Computed values

At the ωB97X-D3(BJ) level, the gas-phase protolysis MoHCp(CO)3 + HI → MoCpI(CO)3 + H2 shows a length of the first reactant's molybdenum–hydrogen bond undergoing reaction of 1.70 Å, a MBO of the reacting Mo–H bond in reactant 1 of 0.72, a first reactant's Hirshfeld charge on molybdenum of 0.30 e, a R_H–I (reacting bond in reactant 2) of 1.61 Å and a H–I Mayer bond order in the second reactant (reacting bond) of 0.99.